[r2SCAN+U] MnScO3 (P-1): average volume per atom = 11.1 Å3/atom
[r2SCANh] Pd2TiO6 (Cmmm): calculated band gap = 0.51 eV
[r2SCAN+rVV10] Ba5Sb4 (Cmce), (001) surface plane: ionization potential = 2.55 eV
[hybrid DFT (HSE06)] Ge2SiO6 (Pnnm): calculated band gap = 4.77 eV
[DFT (r2SCAN)] NaInSnO4 (P21/c), (001) surface plane, another cut: surface formation energy = 1.02 J/m2
[r2SCAN+U] HfVO3 (Pnma) (remark: the magnetic order is undecided): total magnetic moment per atom = 0.60 μB per atom
[DFT (r2SCAN)] Ba9B60O20 (P21): total magnetic moment per atom = 0.00 μB per atom
[hybrid DFT (HSE06)] Ni4Mn3Fe2Si3O16 (R3m): calculated band gap = 1.82 eV
[r2SCAN+rVV10] Sc2SbS5 (Imm2): ρ = 3.41 g/cm³, formation energy with respect to competing phases = 40 meV atom⁻¹, cohesive energy (E_coh) = 4.77 eV/atom
[r2SCAN+DMFT at 600 K with a fixed double counting, paramagnetic] Sr4CoPd3 (Amm2), double counting: fixed, bands: r2scan, kelvin: 600: charge gap of the paramagnetic DMFT solution = 0.0 eV, largest dynamically screened local magnetic moment along a single axis in the paramagnetic phase (DMFT) = 1.49 Bohr magnetons, max. local √⟨m_z²⟩ (DMFT) = 1.71 Bohr magnetons
[DFT (r2SCAN)] Sc2Be3SiC4 (P-3m1): formation energy from the elements = -0.53 eV/atom
[r2SCAN+U] CrF (Pnma): largest atomic magnetic moment = 3.22 Bohr magnetons, magnetic polarization J = 0.00 T, magnetic energy difference ΔE = E_other − E_FM (lowest-energy other order) = -390 meV per magnetic atom
[DFT (r2SCAN)] Na3Mn2P3 (R-3m): average volume per atom = 23.2 Å3/atom
[r2SCAN+rVV10] AgPtSe2 (C2/m): average volume per atom = 20.3 Å3/atom
[r2SCAN+U] NiZr2O5 (Cmcm): ρ = 4.98 g/cm³, formation energy with respect to competing phases = 116 meV atom⁻¹
[r2SCAN+U+rVV10] Mn2WO7 (P21/c): formation energy from the elements = -1.94 eV/atom
[DFT (r2SCAN)] SrTiInSi2 (Cmcm): formation energy from the elements = -0.31 eV/atom
[r2SCAN+rVV10] NaVSe2 (R-3m): calculated band gap = 0.00 eV
[r2SCAN+rVV10] Ag2BiIO6 (P-1), (100) surface: surface formation energy = 0.70 J/m2
[DFT (r2SCAN)] ZrTi2Co (P4/mmm) (remark: the magnetic order is undecided): total magnetic moment per atom = 0.24 μB per atom
[DFT (r2SCAN)] Rh7IrAl8 (R3m): ρ = 8.58 g/cm³, formation energy with respect to competing phases = 263 meV atom⁻¹, cohesive energy (E_coh) = 5.51 eV/atom, DOS at the Fermi level = 0.46 per eV per atom
[DFT (r2SCAN)] Sc2Au4ZnAl (P4/mmm), (312) surface plane: work function = 4.03 eV
[r2SCAN+rVV10] ScTi3Sb4 (R-3m) (remark: the magnetic order is undecided): total magnetic moment per atom = 0.00 μB per atom
[r2SCAN+U] NiMo2O6 (C2/m): B_0 = 155 GPa